Computed values

Within r2SCAN meta-GGA, B6 O13 Zn4 [I-43m] is found to have a wavenumber of the highest-lying longitudinal polar phonon of 1180 cm-1.
Cd2 P4 Si1 Sn1 [I-4] was studied in r2SCAN meta-GGA, where its max. longitudinal piezo coefficient e equals 0.13 C/m2, its largest longitudinal piezoelectric modulus d equals 1.3 pC/N, its maximum shear piezoelectric coefficient d equals 3.4 pC/N, its magnitude of the piezoelectric charge constant under hydrostatic pressure equals 0.0 pC/N, its longitudinal g_max equals 11.6 mV m/N and its largest electromechanical coupling k_t² equals 0.1 %.